Simulation summary

When AlNbO3 (R-3) is calculated with r2SCAN+rVV10, the enthalpy of formation is -2.88 eV/atom.

When Ba2SiSe4 (#11) is calculated with r2SCAN meta-GGA, the enthalpy of formation is -1.71 eV/atom.

When Sm(IO3)3 (P21/c) is calculated with r2SCAN meta-GGA, the enthalpy of formation is -1.05 eV/atom. Experimentally, Sm(IO3)3 (phase not stated) has a formation enthalpy of -1381 kJ/mol (298 K).

When CuBe2GaS4 (I-42m) is calculated with PBE0, the enthalpy of formation is -0.94 eV/atom.

We ran r2SCAN meta-GGA on Sc8Cu4Ga32S (#123) (NSP calculation) and found that its enthalpy of formation is -0.34 eV/atom.

We ran r2SCAN meta-GGA on Y3U2O10 (#12) and found that its enthalpy of formation is -3.76 eV/atom.

We ran r2SCAN+rVV10 on SrIr2Ge2 (#139) and found that its enthalpy of formation is -0.72 eV/atom.

When Ag16Hg8Ge7RuO32 (#1) is calculated with r2SCAN meta-GGA, the enthalpy of formation is -0.74 eV/atom.

We ran r2SCAN meta-GGA on Ca24FeRu5O36 (#147) and found that its enthalpy of formation is -2.70 eV/atom.

We ran r2SCAN meta-GGA on NbSiSb (P4/nmm) and found that its enthalpy of formation is -0.46 eV/atom.

When Ba2In5As5 (#62) is calculated with r2SCAN+rVV10, the enthalpy of formation is -0.74 eV/atom.

We ran r2SCAN meta-GGA on thallium(III) oxide (#206) and found that its enthalpy of formation is -0.78 eV/atom. As measured, it has a formation enthalpy of -390.6 kJ/mol (298 K).

When Y2Si3O3N4 (P-421m) is calculated with r2SCAN+rVV10, the enthalpy of formation is -2.40 eV/atom.

When LaHf2Ir2 (I4/mmm) is calculated with r2SCAN meta-GGA, the enthalpy of formation is -0.90 eV/atom.

When TiCo4Ge3 (#123) is calculated with r2SCAN meta-GGA, the enthalpy of formation is -0.19 eV/atom.

When Ho6CoTe2 (#38) is calculated with r2SCAN meta-GGA, the enthalpy of formation is -0.73 eV/atom.

We ran r2SCAN meta-GGA on Hf5Sn4 (#193) and found that its enthalpy of formation is -0.44 eV/atom.

We ran r2SCAN+rVV10 on Ca2AgSbO6 (#14) and found that its enthalpy of formation is -2.02 eV/atom.

We ran HSE06 hybrid DFT on Y8Sc18GaN27 (#156) and found that its enthalpy of formation is -1.86 eV/atom.

We ran r2SCAN+rVV10 on Ag12Zn12In11IrSe36 (#1) and found that its enthalpy of formation is -0.54 eV/atom.

When ZrZn8Ge3Si4P16 (#82) is calculated with r2SCANh, the enthalpy of formation is -0.38 eV/atom.

When LiSrN (#131) is calculated with r2SCAN+rVV10, the enthalpy of formation is -0.64 eV/atom.

We ran r2SCAN meta-GGA on Y2ScPt (#62) and found that its enthalpy of formation is -0.74 eV/atom.

We ran r2SCAN+rVV10 on Cu2CdSnTe2Se2 (#42) and found that its enthalpy of formation is -0.32 eV/atom.

We ran r2SCANh on Bi16Zr7GeO40 (#8) and found that its enthalpy of formation is -2.02 eV/atom.

When EuNiN (#131) is calculated with r2SCAN meta-GGA, the enthalpy of formation is -0.82 eV/atom.

We ran HSEsol on Pb7MgSn24Te32 (R3m) and found that its enthalpy of formation is -0.33 eV/atom.

When MnFe3O5 (#63) is calculated with r2SCAN+U+rVV10, the enthalpy of formation is -1.70 eV/atom.

When Y3CuGe3 (#12) is calculated with r2SCAN meta-GGA, the enthalpy of formation is -0.85 eV/atom.

We ran r2SCAN meta-GGA on Sc3UN4 (Cmmm) and found that its enthalpy of formation is -1.97 eV/atom.

When Mn9FeCo8Al18 (#12) is calculated with r2SCAN meta-GGA, the enthalpy of formation is -0.39 eV/atom.

When Mg2NbN3 (#14) is calculated with r2SCAN meta-GGA, the enthalpy of formation is -1.23 eV/atom.